Simulation summary

Q: What does r2SCAN give for Cl-doped MgZnO<sub>2</sub> (Pmc2₁), 3.12% Cl_O, 1.3×10²¹ cm⁻³ (ordered alloy, periodic array of neutral dopants, site beside 2 Mg and 2 Zn, at the undoped r2SCAN lattice, site symmetry m) (remark: not checked against measurements; another form is close in energy, and other methods may prefer it)?
A: The ε<sub>a</sub>, dopant-induced strain along a with the cell relaxed is 0.746 %, the strain along the b axis on full cell relaxation is 0.935 %, the lattice strain parallel to c on releasing the cell constraint is 0.645 %, the doping-induced linear strain coefficient β (ε = βN) is 5.86 Å3 and the computed band gap change due to dopant-induced lattice strain alone is -0.073 eV.